Simulation summary

Within LAK + defect scattering theory, off-center H_Si in Si2V (#180) (remark: not checked against measurements; only the initial slope, as a whole at.% may add far less; another form has nearly the same energy) is found to have an orientationally averaged specific residual resistivity (dilute limit) of 47.9 μΩ cm per at.%.

Within LAK + defect scattering theory, Pd_i in AlPd (#198) (remark: not checked against measurements) is found to have a Δρ0/c in the dilute limit of 21.1 μΩ cm per at.%.

Within LAK + defect scattering theory, S_Ru in AlRu (#221) (remark: not checked against measurements) is found to have a Δρ0/c in the dilute limit of 12.6 μΩ cm per at.%.

Interstitial Sc in Al3Sc (Pm-3m) (having pushed one Al off its site) was studied in r2SCAN + defect scattering theory (remark: not checked against measurements; less reliable, as a host atom has left its site), where its Δρ0/c in the dilute limit equals 26.8 μΩ cm per at.%.

Within LAK + defect scattering theory, Sn_Ir in Ir (#225) is found to have a Δρ0/c in the dilute limit of 4.22 μΩ cm per at.%.

Within RPBE + defect scattering theory, C_i in Si2Ti (#63) (remark: not checked against measurements) is found to have an orientationally averaged specific residual resistivity (dilute limit) of 22.7 μΩ cm per at.%.

C_i in Al3Cu2 (#164) was studied in LAK + defect scattering theory (remark: not checked against measurements), where its orientationally averaged specific residual resistivity (dilute limit) equals 30.3 μΩ cm per at.%.

Interstitial B in CoSi2 (Fm-3m) was studied in r2SCAN + defect scattering theory (remark: not checked against measurements), where its Δρ0/c in the dilute limit equals 8.12 μΩ cm per at.%.

Within LAK + defect scattering theory, Al vacancy in Ru2Al3 (I4/mmm) (the 2a Al site) (remark: not checked against measurements) is found to have an orientationally averaged specific residual resistivity (dilute limit) of 28.5 μΩ cm per at.%.

Within RPBE + defect scattering theory, Ni_W in Si2W (#139) (remark: not checked against measurements; only the initial slope, as a whole at.% may add far less) is found to have an orientationally averaged specific residual resistivity (dilute limit) of 71.7 μΩ cm per at.%.

Within r2SCAN + defect scattering theory, off-center O_Mo in MoSi2 (#139) (remark: not checked against measurements; only the initial slope, as a whole at.% may add far less) is found to have an orientationally averaged specific residual resistivity (dilute limit) of 85.9 μΩ cm per at.%, a Δρ0,a/c in the dilute limit of 108 μΩ cm per at.% and a residual resistivity increase per at.% of defects along [001], dilute limit of 41.1 μΩ cm per at.%.

B_i in NiSi (#62) was studied in r2SCAN + defect scattering theory (remark: not checked against measurements), where its orientationally averaged specific residual resistivity (dilute limit) equals 11.6 μΩ cm per at.%, its Δρ0,a/c in the dilute limit equals 9.12 μΩ cm per at.%, its Δρ0,b/c in the dilute limit equals 12.2 μΩ cm per at.% and its residual resistivity increase per at.% of defects along [001], dilute limit equals 13.6 μΩ cm per at.%.

Within LAK + defect scattering theory, Al vacancy in Ni5Al3 (Cmmm) (the 2b Al site, with the a axis shorter than b) (remark: not checked against measurements) is found to have an orientationally averaged specific residual resistivity (dilute limit) of 13.3 μΩ cm per at.%.

Within RPBE + defect scattering theory, F_Al in AlIr (#221) (remark: not checked against measurements; may not be converged with the cell's size; spin-orbit coupling would change it) is found to have a Δρ0/c in the dilute limit of 10.8 μΩ cm per at.%.

Within LAK + defect scattering theory, C_i in Ru (#194) is found to have an orientationally averaged specific residual resistivity (dilute limit) of 3.46 μΩ cm per at.%.

Ti_Al in AlCu (#12) (the 4i Al site whose nearest neighbor is Cu at 2.50 Å, cell with β = 125°) was studied in PBEsol + defect scattering theory (remark: not checked against measurements), where its orientationally averaged specific residual resistivity (dilute limit) equals 19.0 μΩ cm per at.%.